Simulation summary

According to r2SCAN + spin-orbit coupling, Ca2AgTaO6 [P21/m] has a VB spin splitting of 0.00 meV, a linear spin-splitting coefficient for holes of 0.00 eV Å, a spin-orbit-induced spin splitting in the conduction band of 0.00 meV and a CB spin-splitting coefficient α of 0.00 eV Å.